Computed values

| Compound | Space group | Case | Functional | DFT-RPBE band gap energy E$_{g}$ [eV] |
|---|---|---|---|---|
| In3S4 | Fd-3m | compare: mixture | RPBE | 0.00 |